Computed values

When N substituting for O (site 3 of 4) in Ge3SiO8 [P2/m] (6.25% N) is calculated with DFT (PBE), the calculated widest gap near the Fermi level is 0.787 eV and the calculated gap between filled and empty levels is 0.579 eV.
We ran DFT-LDA on the (100) surface plane of ordered Zr0.5Ti0.5O2 [Pmma] (7.8 Å thick) and found that its ionization energy is 7.0 eV.